Relaxed structures from a DFT study of Pt on Al's site in YAl3N4 (Cm)

They can include metastable forms and reference structures, such as a clean host or a free molecule. Learned potentials proposed many of the starting structures, and made any amorphous part.

A periodic cell (Al53N72PtY18, charge -2, atomic moments summing to 0.8 μB), relaxed in r2SCAN with forces of up to 0.10 eV/Å left:
144
Lattice="-6.4205 -3.2708 -10.0826 -5.9223 -11.4476 0.0128 -11.8446 6.5415 0.0256" pbc="T T T"
Y -12.418 -8.152 -10.06
Y -12.35 -4.892 -10.06
Y -12.306 -1.585 -10.062
Y -18.049 -9.727 -9.954
Y -23.967 -8.173 -10
Y -18.029 -6.535 -9.971
N -19.116 -8.126 -9.171
N -15.72 -6.172 -9.009
N -12.02 -6.528 -8.763
N -12.234 -13.021 -8.723
N -15.24 -10.134 -8.711
N -12.118 -9.78 -8.72
Pt -15.614 -8.092 -8.675
N -18.178 -4.83 -8.679
N -12.173 -3.248 -8.727
N -18.08 -1.631 -8.719
N -12.174 0.023 -8.674
N -18.142 1.588 -8.711
N -9.435 -8.187 -8.587
N -21.378 -4.902 -8.566
N -9.472 -4.888 -8.581
N -15.416 -3.217 -8.586
N -9.514 -1.672 -8.579
N -15.434 0.02 -8.59
N -21.628 -8.164 -8.44
Al -10.326 -6.546 -8.063
Al -10.435 -9.806 -7.97
Al -16.463 -4.786 -7.968
Al -10.472 -3.269 -7.975
Al -16.379 -1.605 -7.975
Al -10.461 -0.043 -7.957
Al -10.554 -13.046 -7.93
Al -16.464 1.616 -7.925
Al -13.592 -9.86 -7.613
Al -19.814 -8.15 -7.552
Al -19.639 -4.907 -7.591
Al -7.732 -4.901 -7.613
Al -13.655 -3.252 -7.612
Al -19.534 -1.649 -7.586
Al -7.76 -1.627 -7.624
Al -13.685 0.034 -7.607
Al -12.898 -6.566 -7.194
N -13.506 -11.457 -6.584
N -13.404 -8.248 -6.566
N -7.643 -6.551 -6.62
N -19.529 -6.503 -6.566
N -13.452 -4.879 -6.595
N -19.441 -3.262 -6.592
N -7.602 -3.264 -6.646
N -13.543 -1.625 -6.621
N -13.615 1.641 -6.596
N -11.179 -6.547 -6.167
N -10.966 -9.856 -6.08
N -16.95 -4.896 -6.091
N -11.012 -3.225 -6.099
N -16.958 -1.629 -6.104
N -5.133 -1.625 -6.084
N -11.057 0.03 -6.098
N -17.012 1.612 -6.071
N -17.183 -8.161 -5.829
Al -11.912 -11.456 -5.555
Al -6.023 -6.562 -5.589
Al -17.825 -3.275 -5.565
Al -6.005 -3.265 -5.611
Al -11.932 -1.592 -5.592
Al -11.998 1.665 -5.559
Al -11.887 -8.315 -5.46
Al -17.901 -6.529 -5.539
Al -11.899 -4.792 -5.495
Y -15.15 -8.157 -5.189
Y -9.205 -6.589 -5.086
Y -9.04 -9.862 -4.989
Y -15.002 -4.925 -5.021
Y -9.08 -3.231 -5.031
Y -15.03 -1.636 -4.999
Y -3.218 -1.629 -4.973
Y -9.124 0.057 -5.037
Y -15.089 1.637 -4.977
N -8.938 -4.946 -3.799
N -8.925 -8.183 -3.711
N -14.833 -6.598 -3.725
N -14.819 -3.285 -3.683
N -8.929 -1.577 -3.712
N -8.953 1.719 -3.726
N -8.924 -11.46 -3.594
N -6.247 -6.564 -3.587
N -12.188 -4.914 -3.57
N -6.27 -3.258 -3.6
N -12.211 -1.593 -3.594
N -14.887 -0.002 -3.648
N -6.257 0.023 -3.556
N -14.88 3.265 -3.623
N -12.13 -8.217 -3.527
N -18.094 -3.283 -3.538
N -12.237 1.62 -3.471
N -18.122 -6.498 -3.437
Al -7.209 -8.199 -2.97
Al -7.218 -4.93 -3.046
Al -7.224 -1.604 -2.977
Al -13.146 -6.591 -2.918
Al -13.121 -3.239 -2.896
Al -13.187 0.019 -2.907
Al -7.266 1.654 -2.946
Al -13.158 3.287 -2.905
Al -19.05 -4.903 -2.843
Al -10.383 -8.191 -2.554
Al -10.419 -4.927 -2.641
Al -10.455 -1.605 -2.638
Al -10.428 1.668 -2.589
Al -16.269 -6.527 -2.533
Al -16.243 -3.311 -2.504
Al -4.513 -3.267 -2.537
Al -16.351 -0.014 -2.526
Al -4.504 0.016 -2.536
N -10.343 -3.271 -1.775
N -10.278 -6.541 -1.653
N -4.432 -4.91 -1.551
N -16.205 -1.654 -1.559
N -10.306 0.003 -1.61
N -10.269 3.277 -1.572
N -10.268 -9.808 -1.54
N -16.045 -4.918 -1.523
N -4.386 -1.618 -1.55
N -7.783 -4.896 -1.26
N -7.79 -1.621 -1.15
N -7.774 -8.193 -1.137
N -13.583 -6.648 -1.075
N -13.61 -3.147 -1.079
N -7.804 1.608 -1.08
N -13.765 0.032 -1.044
N -1.8 0.009 -1.005
N -13.761 3.278 -1.03
Al -8.739 -3.252 -0.769
Al -8.663 -6.538 -0.645
Al -2.798 -4.898 -0.553
Al -8.7 -0.009 -0.585
Al -8.65 3.283 -0.563
Al -8.643 -9.816 -0.526
Al -14.581 -1.637 -0.531
Al -2.741 -1.605 -0.538
Al -14.254 -4.889 -0.306
Y -5.881 -8.143 0.003
Y -11.826 0.012 -0.005
Y -11.802 3.266 -0.002

A periodic cell (Al26N36PtY9, charge -1), relaxed in r2SCAN with forces of up to 0.31 eV/Å left:
72
Lattice="0 -9.8123 0 9.1326 0 5.0285 -8.6343 -4.9061 5.0669" pbc="T T T"
N 0.103 -8.176 1.296
N 0.191 -4.914 1.289
N 0.104 -1.653 1.298
N 2.59 -9.82 1.564
Al 1.896 -4.915 2.031
Al 1.784 -8.184 2.076
Al 1.785 -1.644 2.074
Al -1.349 -8.185 2.42
Al -1.307 -4.914 2.392
Al -1.348 -1.645 2.422
Al 4.362 -9.819 2.462
N -1.232 -9.821 3.439
N 4.689 -8.187 3.446
N -1.168 -6.529 3.368
N 4.733 -4.914 3.395
N -1.17 -3.301 3.372
N 4.686 -1.638 3.449
N -4.496 -12.989 3.942
N 1.271 -8.188 3.927
N -4.492 -6.656 3.942
N 1.352 -4.915 3.88
N 1.266 -1.64 3.925
N -4.623 -9.82 3.956
N 7.107 -9.82 4.146
Al 0.394 -9.819 4.431
Al 0.449 -6.53 4.371
Al 6.343 -4.913 4.433
Al 0.448 -3.301 4.37
Al -5.461 -11.465 4.459
Al -5.463 -8.176 4.46
Al 6.282 -8.166 4.498
Al 6.279 -1.662 4.501
Al -5.177 -4.916 4.699
Y 3.179 -8.178 5.048
Y -8.517 -4.918 5.01
Y 3.257 -4.916 5.018
Y 3.175 -1.659 5.049
Y -2.72 -9.816 5.064
Y -2.563 -6.519 5.094
Y -2.567 -3.309 5.093
N -3.541 -4.914 5.928
N -2.529 -11.457 6.421
N 3.384 -9.824 6.367
N -2.532 -8.181 6.423
N 0.272 -6.599 6.358
N 3.449 -6.541 6.356
N 3.45 -3.295 6.357
N 0.273 -3.235 6.358
N -5.806 -11.471 6.503
N 0.149 -9.822 6.505
N -5.807 -8.171 6.504
N 6.034 -8.184 6.499
N 6.077 -4.915 6.458
N 6.037 -1.644 6.502
Al -0.825 -11.451 7.137
Al 5.082 -9.821 7.117
Al -0.827 -8.191 7.137
Al 5.128 -6.557 7.138
Al 5.129 -3.272 7.137
Pt -0.645 -4.915 7.375
Al -4.041 -11.48 7.495
Al 1.925 -9.822 7.494
Al -4.042 -8.159 7.497
Al 2.03 -6.5 7.524
Al 2.031 -3.332 7.526
N 2.046 -11.473 8.454
N 2.045 -8.172 8.453
N 2.268 -4.918 8.562
N -1.41 -11.468 9.001
N -1.41 -8.17 9.002
Y 0.535 -11.457 10.055
Y 0.533 -8.182 10.056

A periodic cell (Al26N36PtY9, charge -2, atomic moments summing to 0.8 μB), relaxed in r2SCAN with forces of up to 0.25 eV/Å left:
72
Lattice="0 -9.8123 0 9.1326 0 5.0285 -8.6343 -4.9061 5.0669" pbc="T T T"
N 0.1 -8.18 1.274
N 0.19 -4.895 1.297
N 0.097 -1.634 1.285
N 2.606 -9.825 1.544
Al 1.787 -8.202 2.045
Al 1.889 -4.904 2.046
Al 1.781 -1.636 2.062
Al -1.35 -8.184 2.408
Al -1.306 -4.903 2.401
Al -1.348 -1.641 2.421
Al 4.372 -9.808 2.468
N -1.222 -9.818 3.432
N -1.168 -6.532 3.351
N 4.717 -4.904 3.412
N -1.16 -3.291 3.386
N 4.696 -1.633 3.439
N 4.66 -8.171 3.464
N 1.283 -8.223 3.867
N 1.346 -4.922 3.904
N 1.282 -1.647 3.916
N -4.465 -12.978 3.967
N -4.625 -9.81 3.955
N -4.48 -6.641 3.963
N 7.096 -9.753 4.136
Al 0.454 -6.579 4.346
Al 0.403 -9.829 4.425
Al 6.336 -4.897 4.44
Al 0.449 -3.291 4.423
Al -5.454 -11.461 4.468
Al -5.458 -8.162 4.465
Al 6.279 -8.145 4.499
Al 6.308 -1.617 4.465
Al -5.174 -4.911 4.702
Y 3.254 -4.9 5.047
Y 3.189 -1.642 5.043
Y -2.718 -9.843 5.051
Y 3.142 -8.147 5.065
Y -2.521 -6.527 5.12
Y -2.52 -3.321 5.144
N -3.52 -4.923 5.941
N 0.336 -6.832 6.248
N -2.546 -11.45 6.443
N 3.379 -9.808 6.366
N -2.542 -8.219 6.414
N 3.444 -6.519 6.384
N 3.436 -3.263 6.376
N 0.252 -3.134 6.411
N -5.815 -11.463 6.507
N 0.149 -9.85 6.508
N -5.811 -8.166 6.512
N 6.025 -8.168 6.514
N 6.07 -4.895 6.472
N 6.035 -1.629 6.501
Al -0.822 -11.462 7.144
Al 5.08 -9.803 7.116
Al -0.808 -8.221 7.101
Al 5.124 -6.546 7.159
Al 5.124 -3.251 7.155
Pt -0.599 -5.231 7.307
Al -4.057 -11.47 7.507
Al 1.92 -9.82 7.5
Al -4.041 -8.158 7.494
Al 1.965 -6.501 7.504
Al 1.977 -3.303 7.515
N 2.054 -11.455 8.482
N 2.052 -8.171 8.467
N 2.264 -4.897 8.547
N -1.419 -11.439 9.012
N -1.414 -8.172 8.987
Y 0.525 -8.169 10.046
Y 0.576 -4.907 9.984
Y 0.526 -11.443 10.061

A periodic cell (Al53N72PtY18, charge -2, atomic moments summing to 0.8 μB), relaxed in r2SCAN:
144
Lattice="-6.4205 -3.2708 -10.0826 -5.9223 -11.4476 0.0128 -11.8446 6.5415 0.0256" pbc="T T T"
Y -12.305 -8.175 -10.068
Y -18.077 -9.789 -9.983
Y -23.987 -8.182 -9.997
Y -18.011 -6.644 -9.889
N -19.179 -8.214 -9.18
N -15.291 -10.069 -8.851
N -12.267 -13.033 -8.722
N -12.165 -9.804 -8.723
N -12.168 -6.534 -8.731
N -15.342 -6.373 -8.738
N -12.204 -3.256 -8.738
N -18.116 -1.682 -8.724
N -12.214 -0.017 -8.689
N -18.187 1.571 -8.715
N -9.51 -8.178 -8.608
N -21.379 -4.912 -8.569
N -18.104 -4.927 -8.641
N -9.538 -4.909 -8.603
N -15.437 -3.255 -8.608
N -9.54 -1.672 -8.607
N -15.477 -0.001 -8.595
N -21.672 -8.175 -8.429
Al -10.474 -9.814 -7.985
Al -10.477 -6.545 -7.982
Al -10.502 -3.277 -7.99
Al -16.411 -1.643 -7.977
Al -10.48 -0.033 -8.005
Al -10.587 -13.051 -7.931
Al -16.377 -4.897 -7.946
Al -16.509 1.604 -7.921
Pt -16.288 -8.454 -7.846
Al -13.691 -9.813 -7.664
Al -19.866 -8.179 -7.561
Al -13.68 -6.539 -7.649
Al -19.624 -4.932 -7.595
Al -7.791 -4.921 -7.627
Al -13.679 -3.264 -7.619
Al -19.588 -1.657 -7.604
Al -7.799 -1.63 -7.628
Al -13.717 0.015 -7.618
N -13.502 -8.17 -6.653
N -13.583 -11.428 -6.62
N -7.643 -6.567 -6.634
N -19.542 -6.533 -6.571
N -13.553 -4.906 -6.637
N -19.46 -3.283 -6.606
N -7.649 -3.276 -6.639
N -13.572 -1.635 -6.624
N -13.63 1.627 -6.597
N -11.039 -9.823 -6.121
N -11.04 -6.537 -6.124
N -16.944 -4.911 -6.075
N -11.068 -3.267 -6.132
N -16.972 -1.644 -6.107
N -5.192 -1.612 -6.092
N -11.076 0.012 -6.127
N -17.031 1.611 -6.066
N -17.173 -8.131 -5.93
Al -11.971 -11.424 -5.591
Al -11.927 -8.183 -5.611
Al -6.033 -6.569 -5.6
Al -11.938 -4.91 -5.606
Al -17.84 -3.288 -5.579
Al -6.044 -3.271 -5.607
Al -11.95 -1.626 -5.611
Al -12.009 1.642 -5.592
Al -17.92 -6.498 -5.534
Y -15.11 -8.158 -5.126
Y -9.114 -9.847 -5.035
Y -9.127 -6.556 -5.023
Y -15.008 -4.904 -4.981
Y -9.147 -3.26 -5.035
Y -15.046 -1.646 -5
Y -3.262 -1.624 -5.002
Y -9.161 0.029 -5.035
Y -15.102 1.629 -4.977
N -8.917 -8.212 -3.713
N -14.833 -6.584 -3.702
N -8.916 -4.899 -3.717
N -14.81 -3.262 -3.652
N -8.937 -1.615 -3.705
N -14.86 -0.011 -3.652
N -8.956 1.684 -3.723
N -14.863 3.276 -3.656
N -8.923 -11.447 -3.642
N -12.154 -8.205 -3.586
N -6.258 -6.564 -3.571
N -12.182 -4.91 -3.584
N -6.259 -3.263 -3.567
N -12.175 -1.614 -3.581
N -6.27 0.016 -3.568
N -18.109 -6.512 -3.472
N -18.071 -3.296 -3.538
N -12.213 1.633 -3.522
Al -7.205 -8.226 -2.976
Al -7.218 -4.909 -2.968
Al -7.234 -1.617 -2.968
Al -7.255 1.655 -2.972
Al -13.129 -6.587 -2.933
Al -19.057 -4.91 -2.873
Al -13.106 -3.245 -2.89
Al -13.154 0.007 -2.915
Al -13.154 3.289 -2.921
Al -10.409 -8.194 -2.598
Al -10.422 -4.91 -2.611
Al -4.492 -3.261 -2.559
Al -10.424 -1.638 -2.585
Al -4.501 0.013 -2.569
Al -10.423 1.654 -2.583
Al -16.265 -6.524 -2.519
Al -16.255 -3.306 -2.5
Al -16.334 -0.021 -2.536
N -10.276 -6.547 -1.671
N -10.279 -9.812 -1.574
N -4.384 -4.909 -1.596
N -10.286 -3.283 -1.636
N -16.189 -1.648 -1.553
N -4.364 -1.62 -1.583
N -10.304 0.002 -1.603
N -10.281 3.27 -1.583
N -16.055 -4.914 -1.514
N -7.769 -8.227 -1.152
N -13.61 -6.662 -1.1
N -7.776 -4.917 -1.122
N -13.562 -3.156 -1.051
N -7.787 -1.621 -1.122
N -7.808 1.607 -1.097
N -13.724 0.028 -1.043
N -1.805 -0.004 -1.032
N -13.74 3.274 -1.049
Al -8.656 -6.588 -0.673
Al -8.655 -9.831 -0.555
Al -8.661 -3.267 -0.623
Al -8.693 -0.005 -0.581
Al -8.659 3.268 -0.577
Al -14.563 -1.645 -0.535
Al -2.74 -1.619 -0.546
Al -14.615 1.64 -0.535
Al -14.273 -4.909 -0.323
Y -5.889 -8.158 -0.006
Y -5.889 -1.63 0.006
Y -11.795 -0.071 0.026
Y -5.889 1.659 -0.005
Y -11.798 3.231 0.004

A periodic cell (Al26N36PtY9, charge +3), relaxed in HSE06 with forces of up to 0.34 eV/Å left:
72
Lattice="0 -9.8123 0 9.1326 0 5.0285 -8.6343 -4.9061 5.0669" pbc="T T T"
N 0.12 -8.246 1.244
N 0.117 -1.572 1.243
N 0.121 -4.908 1.368
Al 1.83 -8.179 2.01
Al 1.828 -1.634 2.009
Al 1.851 -4.906 2.057
Al -1.343 -8.194 2.423
Al -1.379 -4.91 2.44
Al -1.343 -1.625 2.424
Al 4.336 -9.813 2.692
N -1.247 -9.815 3.404
N 4.606 -8.128 3.442
N 4.724 -4.906 3.379
N 4.602 -1.685 3.445
N -1.304 -6.566 3.466
N -1.307 -3.257 3.47
N 1.262 -8.195 3.845
N 1.258 -1.617 3.842
N -4.597 -9.812 3.948
N 6.783 -9.813 3.895
N 1.302 -4.905 3.928
N -4.538 -6.526 4.034
N -4.542 -3.283 4.032
Al 0.402 -6.571 4.304
Al 0.399 -3.243 4.303
Al 0.376 -9.812 4.372
Al 6.328 -4.905 4.435
Al -5.47 -11.437 4.495
Al -5.469 -8.185 4.495
Al 6.167 -8.016 4.537
Al -5.493 -4.907 4.509
Al 6.165 -1.796 4.54
Y -2.69 -9.81 5.024
Y 3.253 -4.909 5.037
Y 3.089 -11.496 5.088
Y -8.605 -11.437 5.06
Y -8.606 -8.192 5.058
Y 3.097 -8.137 5.087
Y -2.653 -6.409 5.191
Y -2.661 -3.398 5.193
N 3.358 -9.817 6.342
N -2.562 -11.514 6.358
N -2.563 -8.105 6.358
N 0.293 -6.706 6.36
N 3.435 -6.516 6.413
N 3.436 -3.303 6.412
N 0.298 -3.103 6.36
N -5.838 -11.444 6.487
N 0.111 -9.81 6.495
N -5.838 -8.181 6.486
N 6.031 -8.171 6.476
N -5.737 -4.907 6.518
N 6.053 -4.909 6.469
N 6.033 -1.643 6.479
Pt -0.454 -4.902 6.669
Al -0.848 -11.388 7.123
Al 5.059 -9.813 7.102
Al -0.849 -8.231 7.123
Al 5.127 -6.528 7.165
Al 5.129 -3.287 7.164
Al -4.103 -11.429 7.462
Al 1.927 -9.814 7.517
Al -4.104 -8.195 7.462
Al 2.03 -6.559 7.572
N -1.996 -4.911 7.626
Al 2.035 -3.257 7.575
N 2.047 -11.441 8.5
N 2.048 -8.186 8.499
N 2.011 -4.909 8.546
N -1.418 -11.463 8.978
N -1.419 -8.159 8.978
Y 0.294 -4.908 9.945

A periodic cell (Al26N36PtY9, charge +2, net moment 1 μB), relaxed in HSE06 with forces of up to 0.25 eV/Å left:
72
Lattice="0 -9.8123 0 9.1326 0 5.0285 -8.6343 -4.9061 5.0669" pbc="T T T"
N 0.117 -8.256 1.221
N 0.113 -1.562 1.218
N 0.123 -4.909 1.395
Al 1.828 -8.193 2.002
Al 1.825 -1.62 1.999
Al 1.845 -4.907 2.088
Al -1.337 -8.194 2.416
Al -1.338 -1.617 2.415
Al -1.379 -4.909 2.464
Al 4.388 -9.817 2.678
N -1.237 -9.812 3.399
N 4.598 -8.122 3.44
N 4.705 -4.909 3.404
N -1.302 -6.575 3.475
N -1.306 -3.241 3.473
N 4.588 -1.696 3.45
N 6.78 -9.822 3.815
N 1.269 -8.201 3.834
N 1.262 -1.606 3.828
N -4.599 -9.811 3.946
N 1.291 -4.904 3.986
N -4.523 -3.282 4.05
N -4.515 -6.527 4.053
Al 0.388 -3.21 4.348
Al 0.38 -9.81 4.378
Al 0.391 -6.601 4.357
Al 6.325 -4.909 4.443
Al -5.465 -11.443 4.501
Al -5.464 -8.178 4.5
Al 6.183 -8.042 4.496
Al -5.486 -4.908 4.495
Al 6.177 -1.778 4.504
Y -2.689 -9.81 5.011
Y 3.083 -11.492 5.085
Y -8.609 -11.425 5.069
Y -8.61 -8.204 5.068
Y 3.098 -8.139 5.081
Y 3.256 -4.908 5.076
Y -2.63 -3.391 5.241
Y -2.617 -6.417 5.251
N 3.356 -9.815 6.342
N 0.28 -12.786 6.369
N -2.573 -11.488 6.368
N -2.579 -8.137 6.373
N 0.264 -6.826 6.375
N 3.431 -6.533 6.429
N 3.434 -3.285 6.429
N -5.844 -11.441 6.498
N 0.116 -9.807 6.496
N -5.847 -8.185 6.498
N 6.036 -8.179 6.462
N -5.726 -4.908 6.515
N 6.048 -4.909 6.484
N 6.035 -1.637 6.468
Pt -0.36 -4.889 6.555
Al -0.838 -11.376 7.118
Al 5.061 -9.813 7.097
Al -0.844 -8.241 7.122
Al 5.13 -6.536 7.18
Al 5.13 -3.278 7.18
Al -4.108 -11.423 7.47
Al 1.92 -9.81 7.517
Al -4.113 -8.204 7.474
Al 1.979 -6.582 7.545
N -2.019 -4.941 7.506
Al 1.989 -3.228 7.553
N 2.049 -11.43 8.518
N 2.05 -8.19 8.516
N 2.007 -4.907 8.521
N -1.416 -11.453 8.984
N -1.42 -8.176 8.988
Y 0.268 -4.908 9.89

A periodic cell (Al26N36PtY9, charge +1), relaxed in HSE06 with forces of up to 0.14 eV/Å left:
72
Lattice="0 -9.8123 0 9.1326 0 5.0285 -8.6343 -4.9061 5.0669" pbc="T T T"
N 0.145 -8.194 1.317
N 0.151 -4.906 1.326
N 0.142 -1.621 1.317
Al 1.87 -4.906 2.048
Al 1.856 -8.183 2.062
Al 1.855 -1.63 2.061
Al -1.337 -4.91 2.423
Al -1.331 -8.177 2.451
Al -1.331 -1.643 2.454
Al 4.503 -9.813 2.596
N -1.234 -9.816 3.434
N -1.228 -6.537 3.442
N 4.735 -4.907 3.394
N -1.231 -3.287 3.445
N 4.632 -8.125 3.475
N 4.629 -1.687 3.478
N 1.277 -8.186 3.91
N 1.333 -4.906 3.905
N 1.271 -1.629 3.908
N -4.617 -9.812 3.973
N 6.983 -9.811 4.048
N -4.603 -6.525 3.996
N -4.605 -3.288 3.994
Al 0.39 -9.813 4.42
Al 0.431 -6.532 4.38
Al 6.345 -4.905 4.429
Al 0.428 -3.285 4.38
Al -5.501 -11.449 4.482
Al -5.502 -8.175 4.483
Al 6.237 -8.114 4.503
Al -5.528 -4.908 4.509
Al 6.236 -1.696 4.504
Y 9.027 -9.813 5.009
Y 3.251 -4.912 5.021
Y 3.14 -11.47 5.083
Y -8.611 -11.45 5.057
Y -2.699 -9.812 5.06
Y -8.611 -8.176 5.055
Y 3.148 -8.162 5.082
Y -2.679 -6.479 5.084
Y -2.684 -3.326 5.086
N -2.551 -11.489 6.376
N 3.372 -9.817 6.38
N -2.553 -8.13 6.375
N 0.249 -6.583 6.391
N 3.407 -6.516 6.395
N 3.408 -3.305 6.393
N 0.252 -3.229 6.393
N -5.814 -11.45 6.496
N 0.116 -9.812 6.501
N -5.814 -8.174 6.496
N 6.033 -8.165 6.518
N -5.785 -4.907 6.536
N 6.055 -4.907 6.478
N 6.036 -1.65 6.52
N -2.588 -4.905 6.627
Al -0.846 -11.439 7.13
Al 5.074 -9.815 7.128
Al -0.848 -8.183 7.129
Al 5.098 -6.529 7.138
Al 5.098 -3.286 7.138
Pt -0.78 -4.907 7.229
Al -4.059 -11.446 7.492
Al 1.905 -9.816 7.505
Al -4.059 -8.179 7.492
Al 1.954 -6.54 7.508
Al 1.955 -3.279 7.508
N 2.018 -11.457 8.475
N 2.017 -8.174 8.473
N 1.953 -4.91 8.504
N -1.409 -11.463 8.995
N -1.41 -8.158 8.994

A periodic cell (Al26N36PtY9, net moment 1 μB), relaxed in HSE06 with forces of up to 0.14 eV/Å left:
72
Lattice="0 -9.8123 0 9.1326 0 5.0285 -8.6343 -4.9061 5.0669" pbc="T T T"
N 0.147 -8.168 1.325
N 0.149 -4.898 1.323
N 0.143 -1.636 1.325
Al 1.868 -8.181 2.053
Al 1.862 -4.901 2.06
Al 1.864 -1.628 2.054
Al -1.331 -4.905 2.436
Al -1.336 -8.163 2.453
Al -1.335 -1.651 2.457
Al 4.583 -9.816 2.557
N -1.223 -9.811 3.421
N -1.222 -6.532 3.441
N 4.718 -4.906 3.412
N 4.65 -8.135 3.466
N -1.229 -3.282 3.451
N 4.649 -1.678 3.473
N 1.298 -8.199 3.884
N 1.321 -4.902 3.916
N 1.292 -1.614 3.888
N -4.619 -9.812 3.971
N -4.616 -6.513 3.999
N -4.615 -3.301 4.002
N 6.998 -9.794 4.162
Al 0.401 -9.811 4.417
Al 0.431 -6.556 4.394
Al 6.334 -4.9 4.437
Al 0.424 -3.256 4.407
Al -5.503 -11.454 4.482
Al -5.504 -8.173 4.481
Al 6.253 -8.112 4.512
Al -5.55 -4.91 4.484
Al 6.257 -1.68 4.51
Y -2.693 -9.818 5.046
Y 9.037 -9.807 5.043
Y 3.234 -4.909 5.037
Y 3.15 -11.472 5.071
Y 3.156 -8.162 5.066
Y -2.666 -6.505 5.101
Y -2.667 -3.325 5.117
N 0.258 -6.719 6.332
N 0.253 -12.904 6.354
N -2.564 -11.469 6.383
N 3.366 -9.816 6.374
N -2.564 -8.165 6.382
N 3.397 -6.524 6.396
N 3.394 -3.297 6.402
N -5.813 -11.444 6.5
N 0.114 -9.813 6.497
N -5.812 -8.175 6.499
N 6.02 -8.15 6.541
N -5.786 -4.906 6.506
N 6.045 -4.904 6.493
N 6.024 -1.656 6.54
N -2.506 -4.926 6.587
Al -0.84 -11.443 7.111
Al 5.068 -9.811 7.128
Al -0.838 -8.183 7.104
Al 5.084 -6.526 7.148
Al 5.084 -3.284 7.151
Pt -0.685 -4.97 7.364
Al -4.057 -11.443 7.499
Al 1.892 -9.819 7.496
Al -4.054 -8.181 7.501
Al 1.889 -6.582 7.45
Al 1.88 -3.246 7.456
N 1.85 -4.917 8.419
N 2.018 -11.453 8.482
N 2.018 -8.183 8.477
N -1.418 -11.446 8.998
N -1.418 -8.165 8.995
Y 0.512 -11.444 10.078
Y 0.512 -8.169 10.073

A periodic cell (Al26N36PtY9, charge -1), relaxed in HSE06 with forces of up to 0.11 eV/Å left:
72
Lattice="0 -9.8123 0 9.1326 0 5.0285 -8.6343 -4.9061 5.0669" pbc="T T T"
N 0.143 -8.184 1.282
N 0.168 -4.876 1.328
N 0.131 -1.569 1.256
Al 1.858 -8.18 2.035
Al 1.846 -1.586 2.022
Al 1.876 -4.881 2.068
Al -1.315 -8.161 2.441
Al -1.304 -4.884 2.45
Al -1.308 -1.617 2.441
Al 4.502 -9.828 2.583
N -1.214 -9.789 3.431
N -1.194 -6.521 3.44
N 4.711 -4.921 3.433
N -1.19 -3.25 3.439
N 4.616 -8.131 3.489
N 4.601 -1.702 3.521
N 1.287 -1.566 3.833
N 1.294 -8.172 3.862
N 1.342 -4.872 3.924
N -4.6 -9.806 3.98
N -4.592 -6.525 4.003
N -4.527 -3.273 4.042
N 7.195 -3.301 3.969
N 6.944 -9.807 4.097
Al 0.406 -9.783 4.413
Al 0.453 -6.53 4.388
Al 0.447 -3.202 4.436
Al -5.471 -11.454 4.498
Al -5.482 -8.174 4.5
Al 6.242 -8.125 4.49
Al -5.493 -4.883 4.508
Al 6.334 -4.928 4.458
Al 6.234 -1.688 4.517
Y 3.085 -11.477 5.111
Y -8.606 -11.42 5.053
Y -2.682 -9.848 5.057
Y 3.129 -8.156 5.083
Y -2.668 -6.542 5.1
Y 3.246 -4.893 5.066
Y -2.579 -3.353 5.161
N 0.372 -12.747 6.328
N 0.328 -6.774 6.331
N -2.541 -11.48 6.418
N 3.376 -9.808 6.386
N -2.586 -8.208 6.394
N 3.434 -6.523 6.402
N 3.442 -3.292 6.434
N -5.808 -11.434 6.506
N 0.122 -9.775 6.519
N -5.813 -8.158 6.503
N 6.041 -8.156 6.54
N -5.795 -4.888 6.518
N 6.074 -4.909 6.517
N -2.661 -4.959 6.58
N 6.045 -1.643 6.555
Al -0.777 -11.436 7.1
Al 5.083 -9.809 7.132
Al -0.856 -8.187 7.135
Al 5.117 -6.529 7.157
Al 5.124 -3.271 7.181
Pt -0.898 -5.489 7.316
Al -4.053 -11.452 7.511
Al 1.901 -9.809 7.513
Al -4.065 -8.186 7.524
Al 1.977 -6.541 7.518
Al 1.887 -3.241 7.457
N 2.053 -11.441 8.509
N 2.047 -8.174 8.498
N 2.023 -4.89 8.489
N -1.404 -11.463 9.006
Y 0.382 -14.679 9.977
Y 0.509 -8.154 10.068

A periodic cell (Al26N36PtY9, charge -2, net moment 1 μB), relaxed in HSE06 with forces of up to 0.17 eV/Å left:
72
Lattice="0 -9.8123 0 9.1326 0 5.0285 -8.6343 -4.9061 5.0669" pbc="T T T"
N 0.136 -8.183 1.268
N 0.172 -4.864 1.308
N 0.126 -1.571 1.256
Al 1.847 -8.191 2.024
Al 1.836 -1.585 2.019
Al 1.875 -4.875 2.059
Al -1.32 -8.16 2.422
Al -1.3 -4.879 2.436
Al -1.313 -1.611 2.434
Al 4.507 -9.834 2.543
N -1.216 -9.782 3.433
N -1.18 -6.513 3.402
N 4.692 -4.935 3.445
N -1.176 -3.248 3.424
N 4.619 -8.148 3.493
N 4.608 -1.699 3.516
N 1.299 -8.181 3.846
N 1.287 -1.564 3.836
N 1.343 -4.869 3.91
N -4.514 -13.067 4.043
N -4.604 -9.799 3.984
N -4.565 -6.532 4.018
N 7.168 -3.33 3.989
N 6.957 -9.802 4.194
Al 0.404 -9.779 4.415
Al 0.452 -6.536 4.372
Al 0.45 -3.203 4.434
Al -5.468 -11.452 4.498
Al -5.482 -8.159 4.5
Al 6.244 -8.142 4.513
Al -5.455 -4.883 4.518
Al 6.317 -4.942 4.472
Al 6.248 -1.678 4.513
Y 3.096 -11.462 5.101
Y -2.685 -9.865 5.063
Y 3.123 -8.139 5.087
Y -2.618 -6.557 5.102
Y 3.23 -4.886 5.079
Y -2.561 -3.358 5.158
N 0.372 -12.75 6.331
N 0.347 -6.808 6.27
N -2.543 -11.484 6.434
N 3.371 -9.796 6.387
N -2.592 -8.236 6.407
N 3.423 -6.513 6.415
N 3.447 -3.269 6.424
N -5.81 -11.436 6.504
N 0.118 -9.777 6.532
N -5.81 -8.155 6.508
N -2.721 -4.977 6.492
N -5.821 -4.89 6.52
N 6.063 -4.908 6.526
N 6.023 -8.145 6.562
N 6.036 -1.644 6.574
Al -0.781 -11.439 7.109
Al 5.079 -9.804 7.135
Al -0.859 -8.162 7.143
Al 5.103 -6.525 7.176
Al 5.123 -3.261 7.187
Pt -0.873 -5.542 7.396
Al -4.055 -11.466 7.521
Al 1.897 -9.799 7.517
Al -4.061 -8.19 7.533
Al 1.91 -6.52 7.497
Al 1.898 -3.239 7.46
N 2.056 -11.433 8.508
N 2.046 -8.162 8.497
N 2.094 -4.868 8.485
N -1.414 -11.47 9.018
Y 0.416 -4.875 9.937
Y 0.493 -8.141 10.047
Y 0.525 -11.42 10.075
